* CH3CH(CH3)NC(CH3)NC(CH2)CH2 adsorbed on Cu(111): rev-vdW-DF2 minimum bond length from adsorbed-species carbon to surface copper 2.10 Å, minimum bond length from adsorbed-species nitrogen to surface copper 2.04 Å, maximum C-C bond length within the adsorbate 1.53 Å, longest carbon-nitrogen bond length in the adsorbate 1.47 Å